O$_2$ adsorbed on C49 TiSi$_2$(021) with Si termination (a < c < b setting) | optB88-vdW//rev-vdW-DF2 (remark: the same calculation in rev-vdW-DF2 missed its lab check on binding energies; some starts fell apart, so it may be short-lived) | ΔG$_{ads}$ (harmonic approximation, 200 °C, 10 Pa): -1.67 eV | ΔG$_{ads}$ (harmonic approximation, 300 °C, 10 Pa): -1.43 eV | ΔG$_{ads}$ (harmonic approximation, 400 °C, 10 Pa): -1.19 eV
SiH$_2$SiH$_2$* dissociation to 2 SiH$_2$* on the Si termination of NiSi$_2$(111) | harmonic transition-state theory on RPBE//rev-vdW-DF2 | log10 of the forward rate constant in s⁻¹ at 200 °C: 0.8 | log10 of the forward rate constant in s⁻¹ at 300 °C: 2.9 | log10 of the forward rate constant in s⁻¹ at 400 °C: 4.3 | log10 of the reverse rate constant in s⁻¹ at 300 °C, per site at unit coverages: 7.3